F on O's site in amorphous InGaZnO4 (cooled at 270 K/ps) (mean over sites, Fermi level at the conduction band minimum, against ½F2 and ½O2) was studied in HSE06 (relaxed in HSE06) (remark: a learned potential made the glass; not checked against measurements), where its formation energy at charge +1 equals -0.70 eV.
Within rev-vdW-DF2, AlCl3F adsorbed on Al-terminated Al3Ta(110) is found to have a net Bader charge of the adsorbate of -1.82 e, an adsorbate-induced work function change, one adsorbate per 1.4 nm² of 0.54 eV and a largest harmonic frequency of the adsorbed species of 419 cm-1.
Within r2SCAN+rVV10, a 5-layer stack of GaS in AbbA BccB CaaC AbbA BccB stacking (sites lettered from the bottom, anions in capitals) (remark: not checked against measurements) is found to have an interlayer binding energy per interface of 15.60 meV/Å², an electrostatic potential of the top vacuum region relative to the bottom one of -41.3 mV and a vertical 2D polarization (up is positive) of -0.366 pC/m.
Within PBEsol (partly with r2SCAN force constants) + T-matrix and Boltzmann transport, Y on the Si site (YSi) in beta-Si₃N₄ (direction-averaged, q = -1, n_def = 1e20 cm⁻³, carrier-phonon scattering not included) (remark: the same calculation in r2SCAN missed its lab check on dopants that give free carriers; this method makes the pure crystal's conductivity far too high) is found to have a LTC at 300 K with the defect modelled solely by its mass difference ΔM of 88.5 W/m·K.
Within one-shot HSE06 on r2SCAN+rVV10 orbitals and geometries, a free-standing (100) slab of antipolar orthorhombic (Pbca) ZrO₂ with 2 cation layers (indices in the a, b, c = 10.1, 5.3, 5.1 Å setting, adsorbate-free) (remark: not checked against measurements; the k-mesh can miss a band edge) is found to have an average ionization potential of the two surfaces of 8.22 eV, an electron affinity χ (two-surface average) of 2.92 eV and a calculated E_g (counting any surface states) of 5.30 eV.
Within PBEsol ΔSCF on HSE06 geometries, an O atom (bonded to 1 H at 0.99 Å, 1 Al at 1.83 Å and 1 Ga at 1.96 Å; bonded to the added H; at the interface) at an O vacancy with added 2 H (charge +4; 0.7 Å into the amorphous InGa3Zn2O8 from the interface) in a stack of a-Al₂O₃/a-InGa₃Zn₂O₈ stack (remark: atoms' shifts narrowly missed their lab check; one small model of the interface; includes a wider rearrangement of the stack; the passivant doesn't stay bonded at the defect) is found to have an O 1s binding energy shift relative to the average inside the defect-free amorphous InGa₃Zn₂O₈ of 2.41 eV, an O 1s binding energy shift due to initial-state effects, relative to the line averaged over the interior of the amorphous InGa₃Zn₂O₈ before the defect is introduced of 1.33 eV and a screening contribution to the O 1s binding-energy shift with respect to the average inside the a-InGa₃Zn₂O₈ without the defect of 1.08 eV.
A Ru interstitial (Ruᵢ) in sapphire (Al₂O₃) (overall spin moment 1 μB when the defect charge is +3, 0 μB when it is +2, metastable arrangement when it is +2) was studied in HSE, where its (2+/3+) charge transition level above the VBM equals 2.35 eV and its (2+/3+) charge transition level below the CBM equals 5.77 eV.
The etch step HF(g) → F (on 1 Al) + H (on 1 Al and 2 Ni) (HF breaking its H-F bond) on clean NiAl(110) (surface unit cell of 0.92 nm²) was studied in r2SCAN+rVV10 (remark: not checked against measurements), where its activation energy from the adsorbed state equals 0.10 eV, its apparent activation barrier relative to the separated reactants equals -0.18 eV, its reverse activation barrier, E_a,rev equals 1.33 eV and its overall barrier (largest rise from any state to a later one) equals 0.10 eV.
Within PBEsol on HSE06 geometries, Sc on the Si site (ScSi) in alpha-quartz SiO₂ in #154 (charge +1, spin 1, about C1 symmetry, nucleus: Si with 4 O at 1.61 to 1.66 Å, 1.66 Å from the atom with the most spin) (remark: a lower, rearranged state exists) is found to have a local spin population from Voronoi analysis of -0.002 electrons.
Within LAK, Mg in #229 (structure optimized with r2SCAN) (remark: the lattice has imaginary phonons at 295 K in one or more functionals) is found to have a mean Fermi velocity v_F of 12.8 ×10⁵ m/s.
an adsorbate layer of CO on TaSi₂(101̄2) with Si termination (1.53 nm² surface supercell) was studied in optB88-vdW//rev-vdW-DF2 (remark: not checked against measurements; lies above a mixture of thinner and denser layers in rev-vdW-DF2), where its average adsorption energy per adsorbate at a coverage of 7.9 nm⁻² (negative if bound) equals -0.97 eV.
A Zn atom (bonded to 4 O; 2.47 Å from the defect) at interstitial H (charge -1; as a hydroxyl; nearest metals In at 2.4 Å, Zn at 2.5 Å, Zn at 2.6 Å, Zn at 2.8 Å and Zn at 2.9 Å) in non-crystalline In-Zn oxide of metal composition In:Zn = 1:3 was studied in r²SCAN (remark: not checked against measurements; a learned potential made the glass; it may ionize in a larger cell; metals trap two of the electrons, and in HSE06 such forms are almost never as stable as charge +1; includes a lasting rearrangement of the glass; without the cell's charged background, about 0.2 eV higher per unit of positive charge; with the core hole its sign may differ), where its initial-state Zn 1s core-level binding energy shift relative to the Zn average in the defect-free film equals 0.24 eV and its Zn 1s BE shift (initial state only, same atom, defective minus pristine) equals -0.01 eV.
Within HISS, a vacant O site paired with Sn on the Hf site (VO–SnHf) in monoclinic HfO₂ (3-coordinate O site, mean O–Hf bond length 2.08 Å, spin-only moments 0 μB (charge +2) and 1 μB (charge +1), charge +2 in a higher-lying local minimum) (remark: one charge is never the lowest (negative U); from an extrapolated curve; such barriers missed their lab check, and real ones can be far lower) is found to have a classical e⁻ capture barrier (CCD curve crossing, q_initial = +2) of 0.28 eV.
Pt on Ga's site in β-Ga2O3 in C2/m (octahedral Ga site, charge +1, no free-carrier scattering, 1e20 defects/cm³, averaged over directions) was studied in PBEsol (partly with r2SCAN force constants) + T-matrix and Boltzmann transport (remark: the same calculation in r2SCAN missed its lab check on dopants that give free carriers; the defect's scattering is probably a little low), where its lattice thermal conductivity (T = 300 K, boundary mean free path Λ_b = 20 nm) equals 5.40 W/m·K, its lattice thermal conductivity (T = 300 K, boundary mean free path Λ_b = 100 nm) equals 8.54 W/m·K and its lattice thermal conductivity (T = 300 K, boundary mean free path Λ_b = 1000 nm) equals 12.6 W/m·K.
Within r2SCAN+rVV10, the reaction Si(nBu)(OH)3 → C4H11O3Si* + H* (by O-H scission; Si(nBu)(OH)3 = butyltrihydroxysilane) on bare Ru(0001) surface (1.01 nm² surface unit cell) (remark: this method missed its lab check on barriers) is found to have an activation barrier from the adsorbed state of 0.48 eV and a ΔE_TS (vs. separated reactants) of -1.22 eV.
Within r2SCAN+rVV10, antipolar orthorhombic (Pbca) HfO2 with Al on 6.25% of the cation sites, compensating vacancies on 1.56% of the O sites and uncompensated vacancies on 1.56% of the O sites (stress-free, one quasi-random Hf30Al2O62 cell) is found to have an effective number of nearest neighbors of Al of 5.7, an average bond distance of Al to its bonded neighbors of 1.961 Å, an effective number of nearest neighbors of Hf of 6.6, an average bond distance of Hf to its bonded neighbors of 2.124 Å, an effective number of nearest neighbors of O of 3.4 and an average bond distance of O to its bonded neighbors of 2.111 Å.
P on the Si site paired with F on the O site (PSi–FO) in sinoite (Si₂N₂O) (charge 0, atom: Si with 1 F at 1.59 Å and 3 N at 1.71 Å, 1.6 Å from the defect) was studied in r²SCAN, where its ground-state q_Bader(Si) equals 3.13 e and its Δq_Bader(Si) relative to the pristine bulk equals 0.00 e.
dissociation of adsorbed CH₃O into adsorbed HCHO and an adsorbed H atom on Al-terminated γ-TiAl(110) was studied in harmonic transition-state theory on r2SCAN+rVV10//rev-vdW-DF2 (remark: the same calculation in rev-vdW-DF2 missed its lab check on barriers; the slab's lower magnetic state isn't used), where its lg(k_fwd/s⁻¹) at 200 °C equals -2.2, its lg(k_fwd/s⁻¹) at 300 °C equals 0.2, its lg(k_fwd/s⁻¹) at 400 °C equals 1.9 and its log₁₀(k_−1/s⁻¹), reverse step, per site with θ = 1 for each reacting adsorbate, T = 300 °C equals -0.8.
Within ωB97M-V//ωB97X-D3(BJ), gaseous SiCl2(StBu) (name: (tert-butanethiolato)dichlorosilicon) (remark: not checked against measurements) is found to have an adiabatic electron affinity of 2.67 eV.
Within BEEF-vdW on rescaled rev-vdW-DF2 geometries, S in place of one Ni atom in the top plane of the ferromagnetic Ni(100) surface (off-site relaxation of S) (remark: the same calculation in rev-vdW-DF2 missed its lab check on pure metals) is found to have a substitution energy with S referenced to gas-phase H₂S minus H₂ and Ni to ferromagnetic bulk Ni of -1.63 eV and a segregation energy relative to the equivalent site 5.2 Å below the surface (negative if this site is favored) of -2.18 eV.
Within optB88-vdW//rev-vdW-DF2, the reaction Ti(CH3C(CH2)CH3)(CH3)Cl2* → Ti(CH3)Cl2* + CH3C(CH2)CH3* on Al-terminated Al3Ti(110) (remark: the same calculation in rev-vdW-DF2 missed its lab check; the saddle is mainly another motion than the bond's breaking) is found to have an activation barrier relative to the adsorbed reactant of 0.75 eV.
Within r2SCAN+rVV10, a full inhibitor layer of 1,3-dimethylimidazol-2-ylidene (bound by IMe → C5H7N2* + ½ H2) on clean TiN(100) (lateral cell area 1.78 nm², 3.4 molecules per square nanometre) is found to have a vacuum level relative to the Fermi level, E_vac − E_F of 1.55 eV.
Within ωB97X-D3(BJ), an intermediate of the gas-phase reaction MoO2Br2 + Si(NH2)3 → MoO2Br + SiBr(NH2)3 (doublet, with both the old and the new bonds; second reactant: a molecular model of a K centre, which is a threefold Si with an unpaired electron; surface modeled: silicon nitride) is found to have an entropy with respect to the infinitely separated reactants (298 K, 1 bar) of -168.3 J/(mol K), a q_Hirshfeld (first reactant fragment) of -0.37 e and a spin density summed over the first reactant's atoms of 0.97.
The 48 Ga atoms in non-crystalline Ga-Zn oxide of metal composition Ga:Zn = 2:1 (no defects, quench #1) was studied in r²SCAN (remark: not checked against measurements; a learned potential made the glass), where its mean Ga 1s core-level binding-energy shift in the initial-state approximation for the 37 sites bonded to 4 O, with respect to the mean of all Ga sites equals 0.02 eV and its mean Ga 1s core-level binding-energy shift in the initial-state approximation for the 11 sites bonded to 5 O, with respect to the mean of all Ga sites equals -0.07 eV.
Within RPBE//rev-vdW-DF2, NH₃ adsorbed on Mo(110) with a precoverage of 2.9 (CH₃)₃CN nm⁻² (1.75 nm² surface supercell) (remark: the same calculation in rev-vdW-DF2 missed its lab check on clean surfaces; the clean surface's cell may differ in width) is found to have a ΔΔE_ads vs. clean surface (positive = weaker binding) of 0.55 eV.
the Sr–I pair (neutral atoms, isolated) (lowest state identified, atoms colliding head-on, vs. initial relative kinetic energy) was studied in scalar-relativistic Hartree-Fock (remark: not checked against measurements), where its distance of closest approach at 1000 eV equals 0.704 Å and its distance of closest approach at 3000 eV equals 0.4948 Å.
Methoxo(methyl)bis(methylcyclopentadienyl)hafnium adsorbed on Cu₂O(100) with 5.6×10¹⁴ cm⁻² bridging OH (copper native oxide model) (1.43 nm² surface unit cell) was studied in HSE06-D3(BJ)//r2SCAN+rVV10 (remark: not checked against measurements), where its molecular adsorption energy (negative if bound) equals -1.33 eV.
Zr(CH3NCH2) adsorbed on Si-terminated ZrSi2(021) (axes c < a < b) was studied in optB88-vdW//rev-vdW-DF2 (remark: the same calculation in rev-vdW-DF2 missed its lab check), where its E_f (vs. Zr(s), CH₄(g), NH₃(g), H₂(g)) equals 0.73 eV.
The reaction Si-CH3 + HF → Si-F + CH4 of one molecule with one Si-CH3 bond in amorphous organosilicate dielectric (SiCOH) averaging 0.33 methyl groups per silicon atom (simulated as Si₃₀C₁₀O₅₅H₃₀) (for one 1.83 Å Si–C bond selected for low product energy, attacked Si coordinated by 3 O and 1 C, leaving C by 3 H and 1 Si, at 110°, 111° and 112° to the breaking bond) was studied in r2SCAN+rVV10 (remark: barely checked against measurements; the glass is a bond-switching model; probably about 0.2 eV too low, to judge by coupled cluster on molecules), where its TS energy (relative to the isolated molecule and bare glass) equals 1.24 eV and its reaction barrier measured from the molecule's most stable state beside the bond equals 1.38 eV.
The reaction Hf(NMe2)4 → Hf(NMe2)3* + NMe2* (Hf(NMe2)4 = tetrakis(dimethylamido)hafnium) at a full inhibitor layer of acetylacetone (enol) (bound by Hacac → C5H7O2* + ½ H2; 2.7 per nm²) on bare W(110) surface (1.48 nm² surface unit cell) was studied in optB88-vdW//r2SCAN+rVV10 (remark: not checked against measurements; an unconfirmed saddle; the inhibitors move aside, over an unknown barrier), where its ΔE_TS (vs. separated reactants) equals 1.17 eV, its activation barrier from the adsorbed state equals 2.10 eV and its transition-state destabilization by the inhibitor (positive if raised), inhibited minus uninhibited surface at their respective best sites equals 4.13 eV.
Within PBEsol ΔSCF on r2SCAN+rVV10 geometries, a surface Al atom (bonded to 6 Ru and 2 Al, and to F of the adsorbate; level with the adsorbate-free surface's top heavy atom; one of 2 alike) beside reacted F2 (split into 2 × F (on Al and Ru)) on clean RuAl(110) (surface coverage 1.00 nm⁻²) (remark: its lab check passed, but had no case like this; other products may be lower) is found to have an Al 2p3/2 core-level shift with respect to the substrate line of 0.66 eV.
the reaction SbO₂(OH)(g) + e⁻ → SbO₂⁺(g) + OH⁻(g) + e⁻ was studied in r2SCAN-D4//ωB97X-D3(BJ) (remark: not checked against measurements; a ground state's spin is unsure), where its minimum energy thermochemically required for the reaction at 0 K equals 11.13 eV.